Simulation summary

| Compound | Space group | Case | Functional | Remark | Result |
|---|---|---|---|---|---|
| Sn$_2$ZnNa$_6$ | C2/m, No. 12 | - | PET-MAD-S 1.6 (machine-learned potential) | - | formation energy -0.23 eV per atom |
| TiWCGe | R3m, No. 160 | - | PBE | - | formation energy -0.37 eV per atom |
| NiFeAs$_8$ | C2/c, No. 15 | - | PBE | - | magnetic moment 0.00 μB per atom |
| τ-MnAl | P4/mmm, No. 123 | - | LDA | - | volume 12.3 Å³ per atom |
| NbMoS$_4$ | P-6m2, No. 187 | - | rev-vdW-DF2 | - | lowest optical phonon at the zone centre (negative if imaginary) 30.40 cm⁻¹ |
| TaFeBa$_2$O$_6$ | P4/mmm, No. 123 | +3% equibiaxial strain in (001) | PBE | not the ground state | magnetic moment 0.44 μB per atom |
| Zr$_5$PbBa$_4$O$_{15}$ | Cmmm, No. 65 | - | r2SCAN0 | - | computed band gap 5.77 eV |
| Zr3TiO8 | P-43m | - | HSEsol | - | computed band gap 5.12 eV |